DFT results

We ran DFT (PBEsol) on Ca2LaNi (P4mm) (remark: without LO-TO splitting) and found that its highest phonon wavenumber at q = 0 (without LO–TO splitting) is 173 cm⁻¹.
When phosphorus on the arsenic site (PAs) in ZnIn2SnAs4 (I-42m) (1-in-16 replacement) is calculated with BEEF-vdW (remark: doubtful: it includes the strain energy of another functional's geometry), the substitution energy E_sub is 0.01 eV.
We ran hybrid DFT (HSE06) on Mg6InGa5 (C2/m) and found that its D(E) averaged from about 0.4 eV below to about 0.4 eV above E_F is 0.302 states/eV per atom.
When the (001) Bi2SSe2 surface (Pnma) (17.3 Å thick film) is calculated with HISS, the calculated E_g (direct) is 1.969 eV.
When rocksalt baria (Fm-3m) is calculated with hybrid DFT (HSE06), the calculated maximum gap around the Fermi energy is 3.305 eV and the calculated E_LUMO − E_HOMO is 3.305 eV. When BaO (Fm-3m) is measured, the band gap is 4.2 eV (single crystal).
We ran optB86b-vdW on chlorine on the oxygen site (ClO) (next to 2 Bi and 1 In) in InBiO4 (Cmmm) (1-in-16 replacement) and found that its calculated maximum gap around the Fermi energy is 1.128 eV and its calculated E_LUMO − E_HOMO is 0.000 eV.
When the (100) FePd3Cu surface (Cmcm) (3.9 Å thick film) is calculated with HISS (remark: doubtful), the spin polarisation of the electronic states near the Fermi level is 0.87 %.
When MgZnSi2Sb2As2 (C2) is calculated with mBEEF, the V/N is 25.5 A^3/atom.
When NiSnSb (Pmn2_1) is calculated with hybrid DFT (HSE06), the D(E) averaged from about 0.2 eV below to about 0.2 eV above E_F is 0.242 states/eV per atom.
We ran DFT (r2SCAN) on ZrTi2Te4 (C2/m) and found that its formation enthalpy is -0.90 eV atom⁻¹.
When the (100) ScRuCoP2 surface (I-4m2) (3.8 Å thick film) is calculated with MS0, the workfunction is 4.31 eV.
We ran DFT (r2SCAN) on the (11-20) surface of BaLaAu2Sn2 (P-3m1) (7.2 Å film) and found that its mean distance to the closest neighbouring atom is 2.944 angstrom, its height difference between the highest and lowest nuclei in the film is 5.357 angstrom and its smallest interatomic separation is 2.731 angstrom.
When CaCu2Si (R-3m) is calculated with hybrid DFT (HSE06), the D(E) averaged from about 0.2 eV below to about 0.2 eV above E_F is 0.244 states/eV per atom and the Fermi velocity averaged over the Fermi surface is 8.443 10⁵ m/s.
We ran N12 on IrCo6Ni5 (Cmmm) and found that its D(E) averaged from about 0.4 eV below to about 0.4 eV above E_F is 1.306 states/eV per atom, its spin polarisation of the electronic states near the Fermi level is -53.24 % and its max. atomic spin moment m_s is 1.622 μ_B.
We ran r2SCAN+rVV10 on Co3NiSe7S (Cm) and found that its V/N is 17.5 A^3/atom.
When the neutral aluminum vacancy (VAl) (site 2 of 4) in Ga2Al2N3As (P1) (cell size N_atoms = 32) is calculated with DFT (PBEsol), the D(E) averaged from about 0.4 eV below to about 0.4 eV above E_F is 0.061 states/eV per atom.
When the (111) Ti6In2N surface (Fm-3m) (4.8 Å thick film) is calculated with r2SCAN+SOC (remark: doubtful: it includes the strain energy of another functional's geometry), the specific surface energy is 1.83 J/m^2.
We ran DFT (r2SCAN) on iron on the iridium site (FeIr) in Ca5Ir3O12 (P-62m) (1-in-6 replacement) (remark: doubtful: the cells may be in different spin or electronic states, so their differences needn't come from the stated change) and found that its D(E) averaged from about 0.4 eV below to about 0.4 eV above E_F is 0.278 states/eV per atom.
When gold on the palladium site (AuPd) in L10 PdHg (x_Au = 25%) is calculated with WC, the D(E) averaged from about 0.4 eV below to about 0.4 eV above E_F is 0.346 states/eV per atom.
When Sc3Zr3MnSb2 (P-62m) is calculated with optB88-vdW, the D(E) averaged from about 0.4 eV below to about 0.4 eV above E_F is 1.109 states/eV per atom, the spin polarisation of the electronic states near the Fermi level is 12.78 % and the max. atomic spin moment m_s is 1.490 μ_B.
We ran hybrid DFT (HSE06) on indium on the aluminum site (InAl) in Co2AlSi2 (P-3m1) (1-in-9 replacement) and found that its D(E) averaged from about 0.4 eV below to about 0.4 eV above E_F is 0.237 states/eV per atom.
When hafnium on the tantalum site (HfTa) in TaCuGa2 (P4/mmm) (1-in-8 replacement) is calculated with DFT (r2SCAN), the unit-cell edge length a is 3.930 angstrom, the length of lattice vector c is 3.799 angstrom, the mean dopant-site bond length (CN = 12) is 2.768 angstrom and the per-atom volume change ΔV/V_0 is 0.796 %.
When indium on the silver site (InAg) in AgCu7 (Cmmm) (1-in-4 replacement) is calculated with DFT (PBEsol), the substitution energy E_sub is -0.17 eV.
When Cd5S2SeTe2 (Cm) is calculated with DFT (r2SCAN) (remark: doubtful), the hole eff. mass (directional harmonic avg.) is 0.259 mₑ.
We ran DFT (PBEsol) on the (100) surface of BaFeSi3 (I4mm) (8.5 Å film) and found that its workfunction is 3.29 eV.
We ran optB88-vdW on the (100) CaTiN2 surface (Pmmn) (9.0 Å thick film) and found that its calculated E_g (direct) is 1.512 eV.
When the (100) surface of ramsdellite TiO2 (Pnma) (18.8 Å film) is calculated with DFT (PBEsol), the CBM depth below vacuum is 5.32 eV. In the lab, TiO2 (rutile, P42/mnm) shows an electron affinity of 4 eV.
When the (100) Si7C surface (I-42m) (5.2 Å thick film) is calculated with TASK, the IP is 4.38 eV.
We ran hybrid DFT (HSE06) on the (010) dihafnium nitride surface (Pnnm) (10.9 Å thick film) (remark: doubtful: it includes the strain energy of another functional's geometry) and found that its specific surface energy is 2.65 J/m^2.
When gallium on the indium site (GaIn) in Zr4InN2 (Cmcm) (1-in-4 replacement) is calculated with DFT (r2SCAN), the D(E) averaged from about 0.4 eV below to about 0.4 eV above E_F is 0.367 states/eV per atom.
We ran DFT (PBEsol) on the (100) Sc2Au6In surface (C2/m) (8.7 Å thick film) and found that its workfunction is 3.94 eV.
When a 2D slab of InTaOBr4 (C2) (2 ML) is calculated with rVV10, the energy of cleavage is 0.31 J/m^2.